DFT results

Task: estimate the DFT (PBEsol) result for Sr2Fe2OS2Cl2 [I4/mmm] (-1% uniaxial strain along [001]).
Answer: magnetic moment 0.88 μB per atom

Task: estimate the PBEsol+SOC result for HgMn2Y [R3m] (remark: doubtful: a missing or small moment may come from starting with too little spin, or none).
Answer: magnetic moment 0.00 μB per atom

Q: What does r2SCAN meta-GGA give for FeMn3Ni2 [P4/mmm] (+3% (110) biaxial strain, out-of-plane dimension fixed)?
A: The magnetic moment is 2.62 μB per atom.

Task: estimate the WC result for GeInMn2 [P4/mmm].
Answer: magnetic moment 0.94 μB per atom